Simulation summary

Formula  System  Functional  Remark  Result
amorphous In-Ga-Zn-O (In:Ga:Zn = 1:3:6)  O atom (neighbours Zn at 1.90 Å (which has 4 O), Zn at 1.94 Å (4 O), Zn at 1.99 Å (4 O), Zn at 2.27 Å (4 O); 2.21 Å from the defect) at an O vacancy (charge +1; the missing O was bonded to 1 Ga and 3 Zn; nearest metals Zn at 1.7 Å, Zn at 2.0 Å, Zn at 2.6 Å, Ga at 2.7 Å and Ga at 3.4 Å)  HSE06 on r2SCAN geometries  a learned potential made the glass; this form is never the stable one in HSE06  net s spin on the atom (in its PAW sphere) 0.008 electrons; net p spin on the atom (in its PAW sphere) 0.036 electrons
amorphous In-Ga-Zn oxide (In:Ga:Zn = 1:4:1)  O atom (neighbours Ga at 1.87 Å (which has 4 O), Zn at 1.92 Å (3 O), Ga at 2.08 Å (5 O), Zn at 2.36 Å (4 O); 3.15 Å from the defect) at an O vacancy holding one H (charge 0; as H on metal; the missing O was bonded to 2 Ga and 1 Zn; nearest metals Ga at 1.7 Å, Ga at 2.0 Å, Zn at 2.2 Å, Ga at 3.3 Å and Ga at 3.3 Å)  r2SCAN  a learned potential made the glass; it may ionize in a larger cell; this form is never the stable one in HSE06  net s spin on the atom (in its PAW sphere) 0.008 electrons; net p spin on the atom (in its PAW sphere) 0.040 electrons
a-InGaZnO4 (cooling rate 3 K/ps)  H atom (neighbours Zn at 1.69 Å (which has 4 O), Ga at 2.10 Å (4 O); nearest O at 2.20 and 2.25 Å) with the most spin in its sphere at interstitial H (charge 0; as H on metal; nearest metals Zn at 1.7 Å, Ga at 2.1 Å, Zn at 2.8 Å, Ga at 3.2 Å and In at 3.4 Å)  LAK on r2SCAN geometries  a learned potential made the glass; this form is never the stable one in HSE06  net s spin on the atom (in its PAW sphere) 0.228 electrons
amorphous In-Ga-Zn-O (In:Ga:Zn = 1:3:2)  O atom (neighbours Ga at 1.79 Å (which has 4 O), Zn at 1.88 Å (4 O), Zn at 1.97 Å (4 O); 2.54 Å from the defect) at interstitial H (charge 0; as H on metal; nearest metals Zn at 1.8 Å, Ga at 2.4 Å, Ga at 2.6 Å, Ga at 3.1 Å and Ga at 3.3 Å)  LAK on r2SCAN geometries  a learned potential made the glass; this form is never the stable one in HSE06  net s spin on the atom (in its PAW sphere) 0.004 electrons; net p spin on the atom (in its PAW sphere) 0.103 electrons
non-crystalline Ga-Zn oxide of metal composition Ga:Zn = 1:1  Zn atom (neighbours O at 1.92, 1.98, 2.05 and 2.17 Å; nearest metal Ga at 2.82 Å; 2.34 Å from the defect) at an O vacancy holding one H (charge 0; as H on metal; the missing O was bonded to 1 Ga and 2 Zn; nearest metals Ga at 1.6 Å, Zn at 1.7 Å, Zn at 2.3 Å, Ga at 3.2 Å and Ga at 3.4 Å)  LAK on r2SCAN geometries  a learned potential made the glass; this form is never the stable one in HSE06  net s spin on the atom (in its PAW sphere) -0.001 electrons; net p spin on the atom (in its PAW sphere) 0.000 electrons; net d spin on the atom (in its PAW sphere) 0.004 electrons
amorphous Ga2O3  Ga atom (neighbours O at 1.89, 1.91, 1.92, 1.97 and 2.07 Å; nearest metal Ga at 2.86 Å; 4.48 Å from the defect) at an O vacancy (charge +1; the missing O was bonded to 3 Ga; nearest metals Ga at 1.8 Å, Ga at 2.1 Å, Ga at 3.0 Å, Ga at 3.2 Å and Ga at 3.3 Å)  HSE06 on r2SCAN geometries  a learned potential made the glass; this form is never the stable one in HSE06  net s spin on the atom (in its PAW sphere) 0.001 electrons; net p spin on the atom (in its PAW sphere) 0.001 electrons; net d spin on the atom (in its PAW sphere) 0.000 electrons
non-crystalline In-Ga oxide of metal composition In:Ga = 1:5  Ga atom (neighbours O at 1.78, 1.81 and 1.81 Å; H at 1.88 Å; nearest metal In at 3.06 Å; 1.88 Å from the defect) at an O vacancy holding two H (charge +1; as H2; the missing O was bonded to 1 In and 2 Ga; nearest metals Ga at 1.9 Å, Ga at 2.2 Å, In at 2.4 Å, Ga at 3.3 Å and Ga at 3.6 Å)  LAK on r2SCAN geometries  a learned potential made the glass; this form is never the stable one in HSE06  net s spin on the atom (in its PAW sphere) 0.011 electrons; net p spin on the atom (in its PAW sphere) 0.027 electrons; net d spin on the atom (in its PAW sphere) 0.014 electrons
amorphous Ga-Zn oxide (Ga:Zn = 1:2)  Zn atom (neighbours O at 1.88, 1.96 and 1.98 Å; nearest metal Zn at 2.74 Å; 2.07 Å from the defect) at an O vacancy (charge +1; the missing O was bonded to 1 Ga and 2 Zn; nearest metals Ga at 1.8 Å, Zn at 2.1 Å, Zn at 2.3 Å, Zn at 3.2 Å and Ga at 3.4 Å)  r2SCAN  a learned potential made the glass; it may ionize in a larger cell; this form is never the stable one in HSE06  net s spin on the atom (in its PAW sphere) 0.020 electrons; net p spin on the atom (in its PAW sphere) 0.019 electrons; net d spin on the atom (in its PAW sphere) 0.008 electrons
non-crystalline Ga-Zn oxide of metal composition Ga:Zn = 5:1  Ga atom (neighbours O at 1.85, 1.86, 1.86 and 1.87 Å; nearest metal Ga at 3.11 Å; 1.67 Å from the defect) at an O vacancy (charge +1; the missing O was bonded to 2 Ga and 1 Zn; nearest metals Ga at 1.7 Å, Ga at 2.5 Å, Zn at 2.8 Å, Ga at 3.4 Å and Ga at 3.6 Å)  HSE06 on r2SCAN geometries  a learned potential made the glass; it may ionize in a larger cell; this form is never the stable one in HSE06  net s spin on the atom (in its PAW sphere) 0.012 electrons; net p spin on the atom (in its PAW sphere) 0.008 electrons; net d spin on the atom (in its PAW sphere) 0.000 electrons
amorphous In-Ga-Zn oxide (In:Ga:Zn = 1:2:1)  Ga atom (neighbours O at 1.83, 1.86 and 1.87 Å; nearest metal Zn at 2.91 Å; 1.9 Å from the defect) with the most spin in its sphere at an O vacancy (charge +1; the missing O was bonded to 2 Ga and 1 Zn; nearest metals Zn at 1.8 Å, Ga at 1.9 Å, Ga at 2.3 Å, Ga at 2.9 Å and Ga at 3.6 Å)  r2SCAN  a learned potential made the glass; this form is never the stable one in HSE06  net s spin on the atom (in its PAW sphere) 0.101 electrons; net p spin on the atom (in its PAW sphere) 0.109 electrons; net d spin on the atom (in its PAW sphere) 0.008 electrons
amorphous In-Ga-Zn-O (In:Ga:Zn = 5:1:3)  O atom (neighbours Ga at 1.85 Å (which has 4 O), Zn at 2.00 Å (4 O), In at 2.11 Å (6 O); 2.42 Å from the defect) at interstitial H (charge 0; as H on metal; nearest metals Zn at 1.7 Å, In at 2.2 Å, Zn at 2.6 Å, Ga at 3.0 Å and Ga at 3.2 Å)  r2SCAN  a learned potential made the glass; the structure isn't a minimum in HSE06; this form is never the stable one in HSE06  net s spin on the atom (in its PAW sphere) 0.004 electrons; net p spin on the atom (in its PAW sphere) 0.108 electrons
amorphous In-Ga-Zn oxide (In:Ga:Zn = 5:1:6)  O atom (neighbours Zn at 1.89 Å (which has 3 O), Zn at 2.03 Å (4 O), Zn at 2.05 Å (4 O), In at 2.08 Å (5 O); 3.24 Å from the defect) at an O vacancy (charge +1; the missing O was bonded to 1 In, 1 Ga and 2 Zn; nearest metals Zn at 1.8 Å, Zn at 1.8 Å, In at 2.6 Å, Ga at 2.9 Å and Zn at 3.5 Å)  HSE06 on r2SCAN geometries  a learned potential made the glass; it may ionize in a larger cell; this form is never the stable one in HSE06  net s spin on the atom (in its PAW sphere) 0.005 electrons; net p spin on the atom (in its PAW sphere) 0.025 electrons
non-crystalline In-Ga oxide of metal composition In:Ga = 2:1  In atom (neighbours O at 2.02, 2.09 and 2.16 Å; nearest metal In at 3.21 Å; 1.88 Å from the defect) with the most spin in its sphere at an O vacancy (charge +1; the missing O was bonded to 3 In; nearest metals In at 1.9 Å, In at 2.1 Å, In at 2.3 Å, In at 3.4 Å and In at 3.4 Å)  LAK on r2SCAN geometries  a learned potential made the glass; this form is never the stable one in HSE06  net s spin on the atom (in its PAW sphere) 0.102 electrons; net p spin on the atom (in its PAW sphere) 0.085 electrons; net d spin on the atom (in its PAW sphere) 0.002 electrons
non-crystalline In-Zn oxide of metal composition In:Zn = 1:5  Zn atom (neighbours O at 1.89, 2.00, 2.01 and 2.02 Å; nearest metal Zn at 2.82 Å; 2.85 Å from the defect) at interstitial H (charge 0; as H on metal; nearest metals Zn at 1.7 Å, Zn at 1.7 Å, Zn at 2.5 Å, Zn at 2.9 Å and Zn at 3.0 Å)  r2SCAN  a learned potential made the glass; the structure isn't a minimum in HSE06; this form is never the stable one in HSE06  net s spin on the atom (in its PAW sphere) -0.002 electrons; net p spin on the atom (in its PAW sphere) -0.002 electrons; net d spin on the atom (in its PAW sphere) 0.003 electrons